## Hf2TiVN4 in Cmmm, no. 65, ε_biax = +2% in the (001) plane, all other strains zero
GGA-PBEsol results
D(E) averaged from about 0.2 eV below to about 0.2 eV above E_F: 0.424 states/eV per atom
degree of spin polarisation around E_F: -9.23 %
largest single-site spin moment (m_max): 1.274 μ_B
total energy per atom referenced to zero strain: 16.28 meV atom⁻¹
avg. in-plane stress (+ = tension): 12.33 GPa

## Al3As2Sb in Cm, no. 8, biaxially strained by +1% in the (001) plane
HSE06@PBE results
calculated lowest direct bandgap: 1.762 eV

## Ag9InSnSb in P4mm, no. 99, under uniaxial strain of +2.4% in the [110] direction, other dimensions fixed
GGA-PBEsol results
D(E) averaged from about 0.4 eV below to about 0.4 eV above E_F: 0.316 states/eV per atom

## B2 PbTe
GGA-PBE results
D(E) averaged from about 0.2 eV below to about 0.2 eV above E_F: 0.594 states/eV per atom
⟨v_F⟩: 5.926 10⁵ m/s

## CSi3 in P3m1, no. 156, biaxially strained by +1% in the (0001) plane
r²SCAN results
strain perpendicular to the (0001) plane: -0.391 %

## Zr3GeO8 in Immm, no. 71, under uniaxial strain of +2% in the [010] direction, other dimensions fixed
PBE0@PBE results
calculated VBM–CBM gap: 4.5 eV

## Sb2TaNbS8, 2D slab, in-plane ε_xx = ε_yy = -1%
PET-OMAD-S (machine-learned potential) results
total energy per atom referenced to zero strain: 1.863 meV atom⁻¹
average in-plane stress σ_2D (+ tensile, − compressive): -0.790 N/m

## TaNbO4 in Cmmm, no. 65, 6 GPa
GGA-PBEsol results
D(E) averaged from about 0.2 eV below to about 0.2 eV above E_F: 0.461 states/eV per atom